With HSE06 ΔSCF, we obtain for an added O atom (bonded to 3 Ga at 1.91 to 1.93 Å; 1.2 Å into the Al0.25Ga0.75N from the interface at the N face (000-1) of Al0.25Ga0.75N) at an N dangling bond (backed by three Ga) with O in place of the N (charge 0; 1.2 Å into the Al0.25Ga0.75N from the interface at the N face (000-1) of Al0.25Ga0.75N) in a stack of Al2O3/Al0.25Ga0.75N(0001) (remark: atoms' shifts narrowly missed their lab check; one small model of the interface; the glass has partly ordered; includes this model's interface dipole) a ΔBE(O 1s) vs. the interior mean of defect-free amorphous Al2O3 of -0.03 eV. With LAK ΔSCF on r2SCAN geometries, we obtain for an O atom (neighbours Ga at 1.80 Å (which has 4 O), Zn at 1.90 Å (4 O), Zn at 1.98 Å (4 O); 3.23 Å from the defect) at an O vacancy holding one H (charge +1; as H on metal; the missing O was bonded to 2 Ga and 1 Zn; nearest metals Ga at 2.1 Å, Zn at 2.3 Å, Ga at 2.4 Å, Ga at 3.0 Å and Zn at 3.2 Å) in non-crystalline Ga-Zn oxide of metal composition Ga:Zn = 1:2 (remark: not checked against measurements; a learned potential made the glass; includes a lasting rearrangement of the glass; without the cell's charged background, about 0.2 eV higher per unit of positive charge) an oxygen 1s core-level binding energy minus its mean value in the film without defects of -0.63 eV. With r2SCAN ΔSCF, we obtain for an O atom (neighbours Ga at 1.79 Å (which has 4 O), Ga at 1.82 Å (5 O); 3.53 Å from the defect) at an O vacancy with one H 3.0 Å away (charge -1; as H on metal; the missing O was bonded to 2 Ga and 2 Zn; the metals nearest to the vacant site are Ga at 1.1 Å, Ga at 1.7 Å, Zn at 2.5 Å, Ga at 3.2 Å and Zn at 3.4 Å) in non-crystalline Ga-Zn oxide of metal composition Ga:Zn = 2:1 (remark: not checked against measurements; a learned potential made the glass; metals trap two of the electrons; includes a lasting rearrangement of the glass; without the cell's charged background, about 0.2 eV higher per unit of positive charge) an oxygen 1s core-level binding energy minus its mean value in the film without defects of -1.00 eV. Calculations on an O atom (of a hydroxyl; neighbours Zn at 1.98 Å (which has 4 O), In at 2.21 Å (3 O); H at 0.980 Å; 0.98 Å from the defect) at interstitial H (charge -1; as a hydroxyl; nearest metals Zn at 2.4 Å, In at 2.5 Å, Zn at 2.6 Å, In at 2.8 Å and In at 3.1 Å) in non-crystalline In-Zn oxide of metal composition In:Zn = 2:1 with HSE06 ΔSCF on r2SCAN geometries (remark: a learned potential made the glass; metals trap two of the electrons, and in HSE06 such forms are almost never as stable as charge +1; includes a lasting rearrangement of the glass; without the cell's charged background, about 0.2 eV higher per unit of positive charge) yield an oxygen 1s core-level binding energy minus its mean value in the film without defects of 0.96 eV. Calculations on an O atom (bonded to 1 Si at 1.67 Å and 2 Al at 1.76 to 1.79 Å; 3.1 Å from the defect's centre; 2.3 Å into the amorphous Al2SiO5 from the interface at the Ga face (0001) of GaN) at a Ga dangling bond (backed by three N) with added Cl (charge 0; 0.1 Å into the GaN from the interface at the Ga face (0001) of GaN) in a stack of Al2SiO5 on GaN(0001) with PBEsol ΔSCF on HSE06 geometries (remark: atoms' shifts narrowly missed their lab check; one small model of the interface; includes a wider rearrangement of the stack) yield a ΔEB(O 1s) relative to the same atom in the defect-free system of 0.61 eV, an initial-state O 1s binding energy shift relative to the same atom in the defect-free structure of 0.45 eV and a core-hole screening contribution to the O 1s shift with respect to the same atom in the absence of the defect of 0.16 eV. With PBEsol ΔSCF on r2SCAN+rVV10 geometries, we obtain for an O atom (bonded to H and C; donating an H bond to O) of intact adsorbed acetic acid on amorphous Ta2O5 with a surface OH density of 4.7 nm⁻² (coverage 0.79 × 10¹⁴ cm⁻²) (remark: not checked against measurements; one small patch, and a learned potential made the glass; the surface is metastable, as it has a lower form; at best metastable, as a reacted form is lower) a ΔBE(O 1s) vs. O bonded to H and C in AcOH(g) of -1.57 eV. With PBEsol ΔSCF on r2SCAN geometries, we obtain for the (Y_Al + Zr_Al) complex in alpha-aluminum(III) oxide (charge +1, atom: O with 2 Al at 1.87 to 1.88 Å, 1 Zr at 2.12 Å and 1 Y at 2.35 Å, 2.1 Å from the defect) (remark: such values missed their lab check) an O 1s core-electron binding energy shift (ΔCEBE) relative to the pristine lattice of 0.07 eV. With PBEsol ΔSCF on HSE06 geometries, we obtain for an O atom (bonded to 4 Ga at 1.97 to 2.19 Å; 0.1 Å from the defect's centre; 1.5 Å into the GaN from the interface at the Ga face (0001) of GaN) at an N vacancy (charge +1; 1.5 Å into the GaN from the interface at the Ga face (0001) of GaN) in a stack of Al2O3/GaN(0001) (remark: atoms' shifts narrowly missed their lab check; one small model of the interface; the glass has partly ordered; includes a wider rearrangement of the stack; atoms move off their sites) a ΔEB(O 1s) relative to the same atom in the defect-free system of 0.40 eV, an initial-state O 1s binding energy shift relative to the same atom in the defect-free structure of 1.50 eV and a core-hole screening contribution to the O 1s shift with respect to the same atom in the absence of the defect of -1.10 eV. With PBEsol ΔSCF on HSE06 geometries, we obtain for an O atom (bonded to 2 Si at 1.59 to 1.70 Å with an angle of 161°; 2.4 Å from the defect's centre; 0.4 Å into the Si0.75Ge0.25 from the interface) at a Ge vacancy (charge 0; 2.1 Å into the Si0.75Ge0.25 from the interface) in a stack of SiO2/Si0.75Ge0.25(001) stack with the Si0.75Ge0.25 coherently strained to silicon (remark: atoms' shifts narrowly missed their lab check; one small model of the interface; the alloy is an ordered stand-in; includes this model's interface dipole) a ΔBE(O 1s) vs. the interior mean of defect-free amorphous SiO2 of -1.71 eV, an initial-state contribution to the O 1s core-level shift relative to the mean line position inside defect-free amorphous SiO2 of -0.57 eV and a screening contribution to the O 1s binding-energy shift with respect to the average inside the a-SiO2 without the defect of -1.14 eV. With HSE06 ΔSCF, we obtain for an O atom (bonded to 1 Si at 1.59 Å and 1 Hf at 2.02 Å with an angle of 160°; 5.0 Å from the defect's centre; 0.2 Å into the amorphous SiO2 from the interface) at interstitial O (charge -2; 1.4 Å into the amorphous SiO2 from the interface) in a stack of amorphous HfO2 on amorphous SiO2 (remark: atoms' shifts narrowly missed their lab check; one small model of the interface; includes a wider rearrangement of the stack; a lower structure may be missing; includes this model's interface dipole) a ΔBE(O 1s) vs. the interior mean of defect-free amorphous HfO2 of -0.08 eV. Calculations on an O atom (bonded to 2 Hf at 2.01 to 2.04 Å and 1 Zn at 2.08 Å; 4.9 Å from the defect's centre; 1.4 Å into the amorphous HfO2 from the interface) at an O vacancy (charge 0; 4.4 Å into the amorphous HfO2 from the interface) in a stack of amorphous HfO2 on amorphous In3GaZn2O8 with r2SCAN ΔSCF on HSE06 geometries (remark: atoms' shifts narrowly missed their lab check; one small model of the interface) yield a ΔBE(O 1s) vs. the interior mean of defect-free amorphous HfO2 of -0.70 eV. Calculations on an O atom (bonded to C, and to Hf of the surface) of intact adsorbed HCOOH on bare monoclinic HfO2(001) (coverage 0.95 per nm²) with r2SCAN ΔSCF on r2SCAN+rVV10 geometries (remark: not checked against measurements; the surface is metastable, as it has a lower form; at best metastable, as a reacted form is lower; a bond of the surface opens) yield an O 1s core-level shift (CLS) from the line of O bound to C in gas-phase HCOOH of -1.45 eV, an initial-state component of the O 1s binding energy shift with respect to O bound to C in gaseous HCOOH of 0.73 eV and a final-state component ΔE_final of the O 1s shift from O bonded to C in HCOOH gas of -2.18 eV. Calculations on an O atom (bonded to 3 Al at 1.71 to 1.84 Å; 2.3 Å from the defect's centre; 2.8 Å into the amorphous Al2O3 from the interface) at an O vacancy (charge +2; 2.6 Å into the amorphous Al2O3 from the interface) in a stack of amorphous SiO2 capped with amorphous Al2O3 with PBEsol ΔSCF on HSE06 geometries (remark: atoms' shifts narrowly missed their lab check; one small model of the interface; not converged with the cell's size) yield a ΔEB(O 1s) relative to the same atom in the defect-free system of 2.11 eV and an initial-state O 1s binding energy shift relative to the same atom in the defect-free structure of 2.29 eV. With PBEsol ΔSCF on HSE06 geometries, we obtain for an O atom (bonded to 2 Zn at 1.85 to 1.87 Å and 1 In at 2.01 Å; 3.8 Å from the defect's centre; at the interface) at an O vacancy with added F (charge +1; 0.8 Å into the amorphous InGaZnO4 from the interface) in a stack of amorphous HfO2 on amorphous InGaZnO4 (remark: atoms' shifts narrowly missed their lab check; one small model of the interface; includes a wider rearrangement of the stack; atoms move off their sites) a core-level O 1s binding-energy shift (relative to the mean line inside the atom's own layer without the defect) of -0.31 eV, an initial-state part of the O 1s shift (relative to the mean line inside the atom's own layer without the defect) of -0.39 eV and a final-state (screening) part of the O 1s shift (relative to the mean line inside the atom's own layer without the defect) of 0.08 eV. Calculations on an O atom (bonded to 2 Si at 1.65 to 1.66 Å with an angle of 137°; 2.9 Å from the defect's centre; 0.4 Å into the Si from the interface) at a Si vacancy (charge +1; spin moment 1 μB; 2.1 Å into the Si from the interface) in a stack of SiO2/Si(001) stack compressed biaxially by 1.5% with r2SCAN ΔSCF on HSE06 geometries (remark: atoms' shifts narrowly missed their lab check; one small model of the interface; the mean of any spin-split line) yield a ΔEB(O 1s) relative to the same atom in the defect-free system of 0.24 eV. Calculations on the O atom (of those within 4 Å) whose 1s level changes most at an O vacancy (charge +2) in amorphous indium gallium zinc oxide with an atomic ratio of In:Ga:Zn = 10:1:1 with HSE06 ΔSCF on r2SCAN geometries (remark: not checked against measurements; a learned potential made the glass; without the cell's charged background, about 0.2 eV higher per unit of positive charge; some sites aren't minima in HSE06; some sites include a lasting rearrangement of the glass) yield a ΔEB(O 1s) relative to the O average in the defect-free film (mean of 33 sites) of 0.29 eV, an O 1s core-level binding energy shift relative to the O average in the defect-free film (minimum over 33 sites) of -1.12 eV, an O 1s chemical shift with respect to the average O 1s binding energy in the defect-free film, highest of 33 sites of 1.19 eV, an O 1s BE shift vs. the defect-free film's O mean (average of the 3 sites with 2 In, 1 Ga, and 1 Zn nearest neighbors) of 0.44 eV, a mean O 1s core-level binding-energy shift over the 6 sites bonded to 3 In (relative to the O mean in the defect-free film) of 0.11 eV and a ΔBE(O 1s) vs. the defect-free film's O mean, avg. of the 8 sites bonded to 3 In + 1 Zn of 0.36 eV. Calculations on an O atom (in C7H12NOZr; bonded to H and Zr) of the adsorbed product of the step O-Zr(C5H5)(NMe2)2* + H2O → O-Zr(C5H5)(NMe2)(OH)* + HNMe2 (earlier: ZrCp(NMe2)3 binds at O-H and loses NMe2 as HNMe2) on amorphous InGaZnO4 with 6.9 OH per nm² (coverage 0.86 per nm²) with PBEsol ΔSCF on r2SCAN+rVV10 geometries (remark: not checked against measurements; one small patch, and a learned potential made the glass; the surface is metastable, as it has a lower form; the product may have lower forms) yield an O 1s binding energy shift relative to O bonded to 2 H in gas-phase H2O of -4.19 eV. Calculations on an O atom (bonded to 3 Al at 1.77 to 2.01 Å; 4.1 Å from the defect's centre; 4.1 Å into the amorphous Al2O3 from the other interface) at an O vacancy (charge +2; 5.2 Å into the amorphous Al2O3 from the interface) in a stack of amorphous InGa3Zn2O8 capped with amorphous Al2O3 with HSE06 ΔSCF (remark: atoms' shifts narrowly missed their lab check; one small model of the interface) yield a ΔBE(O 1s) vs. the interior mean of defect-free amorphous Al2O3 of 0.51 eV. With r2SCAN ΔSCF on HSE06 geometries, we obtain for an O atom (bonded to 2 Hf at 2.05 to 2.59 Å and 2 Zr at 2.08 to 2.12 Å; 2.8 Å from the defect's centre; 2.9 Å into the orthorhombic Hf0.5Zr0.5O2 from the interface) at an O vacancy (charge 0; 4.5 Å into the orthorhombic Hf0.5Zr0.5O2 from the interface) in a stack of o-phase Hf0.5Zr0.5O2(100) on an amorphous SiO2 layer (remark: atoms' shifts narrowly missed their lab check; one small model of the interface; the alloy is an ordered stand-in) a ΔEB(O 1s) relative to the same atom in the defect-free system of -0.01 eV. With HSE06 ΔSCF on r2SCAN geometries, we obtain for the (N_O + Ti_In) complex in bixbyite diindium trioxide (charge +2, on the In site with 6 O at 2.13 to 2.23 Å, atom: O with 1 N at 1.51 Å, 1 Ti at 1.99 Å and 2 In at 2.46 to 2.48 Å, 1.5 Å from the defect) (remark: such values missed their lab check) an O 1s core-electron binding energy shift (ΔCEBE) relative to the pristine lattice of 2.58 eV. With HSE06 ΔSCF on r2SCAN geometries, we obtain for an O atom (neighbours Zn at 1.98 Å (which has 4 O), Zn at 2.02 Å (4 O), Zn at 2.10 Å (3 O), Zn at 2.16 Å (4 O), Zn at 2.30 Å (4 O); 2.86 Å from the defect) at an O vacancy (charge 0; the missing O was bonded to 4 Zn; nearest metals Zn at 1.5 Å, Zn at 1.5 Å, Zn at 1.9 Å, Zn at 2.4 Å and Zn at 3.4 Å) in amorphous Ga-Zn oxide (Ga:Zn = 1:5) (remark: not checked against measurements; a learned potential made the glass) an oxygen 1s core-level binding energy minus its mean value in the film without defects of -0.24 eV. With RPBE ΔSCF on r2SCAN+rVV10 geometries, we obtain for an O atom (in CO; bonded to C) of the adsorbed product of the step CCTBA → CO* + C11H10Co2O5* (CCTBA dissociates at its Co-C bond) on Pt(111) (clean surface) (coverage 0.94 × 10¹⁴ cm⁻²) (remark: not checked against measurements; the program warned about the relaxation's electronic state; the product may have lower forms) a ΔEB(O 1s) + Φ(adsorbate-free surface), relative to gaseous Co2(CO)6(HC≡CtBu), O bonded to C of -3.40 eV. With HSE06 ΔSCF on r2SCAN geometries, we obtain for an O atom (of a hydroxyl; neighbours Ga at 2.05 Å (which has 6 O), In at 2.26 Å (5 O), In at 2.34 Å (6 O); H at 0.991 Å; 0.99 Å from the defect) at interstitial H (charge +1; as a hydroxyl; nearest metals Ga at 2.7 Å, In at 2.7 Å, In at 2.8 Å, In at 2.9 Å and In at 3.0 Å) in amorphous indium gallium zinc oxide with an atomic ratio of In:Ga:Zn = 4:1:1 (remark: a learned potential made the glass; includes a lasting rearrangement of the glass; without the cell's charged background, about 0.2 eV higher per unit of positive charge) an oxygen 1s core-level binding energy minus its mean value in the film without defects of 1.70 eV. Calculations on an O atom (neighbours Ga at 1.87 Å (which has 4 O), Zn at 1.96 Å (4 O), In at 2.12 Å (5 O), Zn at 2.20 Å (5 O); 2.83 Å from the defect) at an O vacancy holding one H (charge +1; as H on metal; the missing O was bonded to 2 In and 1 Ga; nearest metals In at 2.1 Å, In at 2.3 Å, Ga at 2.7 Å, Zn at 3.0 Å and Ga at 3.2 Å) in amorphous indium gallium zinc oxide with an atomic ratio of In:Ga:Zn = 2:1:3 with r2SCAN ΔSCF (remark: not checked against measurements; a learned potential made the glass; includes a lasting rearrangement of the glass; without the cell's charged background, about 0.2 eV higher per unit of positive charge) yield an oxygen 1s core-level binding energy minus its mean value in the film without defects of 0.15 eV. Calculations on an O atom (of a hydroxyl; neighbours Zn at 2.06 Å (which has 4 O), In at 2.16 Å (5 O), In at 2.30 Å (6 O); H at 1.019 Å; 1.02 Å from the defect) at interstitial H (charge +1; as a hydroxyl; nearest metals Zn at 2.3 Å, Zn at 2.4 Å, In at 2.6 Å, In at 2.8 Å and In at 2.9 Å) in amorphous In-Zn oxide (In:Zn = 1:3) with r2SCAN ΔSCF (remark: a learned potential made the glass; without the cell's charged background, about 0.2 eV higher per unit of positive charge) yield an oxygen 1s core-level binding energy minus its mean value in the film without defects of 1.53 eV. Calculations on an O atom (in C9H17N2O3Ti; bonded to C and O) of the adsorbed product of the step O-Ti(C5H5)(NMe2)2* + O3 → O-Ti(NMe2)2(C5H5O3)* (earlier: TiCp(NMe2)3 binds at O-H and loses NMe2 as HNMe2) on α-cristobalite SiO2(101) with 4.9 single silanols per nm² (coverage 0.61 per nm²) with HSE06 ΔSCF on r2SCAN+rVV10 geometries (remark: not checked against measurements; the product may have lower forms; less sure, as electrons probably drifted into a level that the hole pulls down) yield a ΔBE(O 1s) vs. O bonded to O in O3(g) of -2.40 eV. Calculations on an O atom (bonded to H and O, and to Zr of the surface; donating an H bond to O) of intact adsorbed H2O2 on hydroxylated (-111) face of monoclinic-phase ZrO2 bearing 4.5 bridging OH groups per square nanometer (coverage 0.75 × 10¹⁴ cm⁻²) with PBEsol ΔSCF on r2SCAN+rVV10 geometries (remark: not checked against measurements; at best metastable, as a reacted form is lower; a bond of the surface opens; less sure, as electrons probably drifted into a level that the hole pulls down) yield an O 1s core-level shift with respect to O bound to H and another O in gaseous H2O2 of -2.93 eV. With r2SCAN ΔSCF, we obtain for an O atom (neighbours In at 2.08 Å (which has 5 O), In at 2.18 Å (6 O), In at 2.18 Å (6 O), In at 2.25 Å (6 O)) in non-crystalline In-Ga oxide of metal composition In:Ga = 2:1 (melt-quench model no. 4, without defects) (remark: not checked against measurements; a learned potential made the glass) an oxygen 1s core-level binding energy minus its mean value in the film without defects of 0.41 eV. Calculations on an O atom (neighbours Zn at 1.93 Å (which has 4 O), In at 2.10 Å (5 O), In at 2.18 Å (6 O), In at 2.22 Å (6 O)) in amorphous indium gallium zinc oxide with an atomic ratio of In:Ga:Zn = 3:1:1 (melt-quench model no. 5, without defects) with HSE06 ΔSCF on r2SCAN geometries (remark: not checked against measurements; a learned potential made the glass) yield an oxygen 1s core-level binding energy minus its mean value in the film without defects of 0.25 eV. With LAK ΔSCF on r2SCAN geometries, we obtain for an O atom (neighbours Ga at 1.88 Å (which has 4 O), Ga at 2.01 Å (5 O), In at 2.13 Å (5 O), In at 2.48 Å (5 O); 3.34 Å from the defect) at an O vacancy holding one H (charge +1; as H on metal; the missing O was bonded to 1 In, 1 Ga and 2 Zn; nearest metals In at 2.0 Å, Zn at 2.1 Å, Zn at 2.3 Å, Ga at 2.5 Å and In at 3.6 Å) in amorphous indium gallium zinc oxide with an atomic ratio of In:Ga:Zn = 3:2:1 (remark: not checked against measurements; a learned potential made the glass; includes a lasting rearrangement of the glass; without the cell's charged background, about 0.2 eV higher per unit of positive charge) an oxygen 1s core-level binding energy minus its mean value in the film without defects of 0.92 eV. With HSE06 ΔSCF, we obtain for an O atom (bonded to 2 Si at 1.60 to 1.61 Å with an angle of 155°; 5.3 Å from the defect's centre; 6.1 Å into the amorphous SiO2 from the other interface) at an O vacancy (charge +1; spin moment 1 μB; 4.6 Å into the amorphous SiO2 from the interface) in a stack of SiO2 film on (1-100)-oriented 4H-SiC (remark: atoms' shifts narrowly missed their lab check; one small model of the interface; the mean of any spin-split line; atoms move off their sites) a ΔBE(O 1s) vs. the interior mean of defect-free amorphous SiO2 of 0.18 eV. With r2SCAN ΔSCF, we obtain for an O atom (neighbours Ga at 1.78 Å (which has 4 O), Zn at 1.91 Å (5 O), Zn at 1.93 Å (3 O); 2.75 Å from the defect) at an O vacancy holding one H (charge -1; as H on metal; the missing O was bonded to 2 Ga and 1 Zn; nearest metals Ga at 1.5 Å, Ga at 1.7 Å, Zn at 2.3 Å, Ga at 3.2 Å and Ga at 3.3 Å) in amorphous indium gallium zinc oxide with an atomic ratio of In:Ga:Zn = 1:3:2 (remark: not checked against measurements; a learned potential made the glass; metals trap two of the electrons, and in HSE06 such forms are almost never as stable as charge +1; without the cell's charged background, about 0.2 eV higher per unit of positive charge) an oxygen 1s core-level binding energy minus its mean value in the film without defects of -0.47 eV.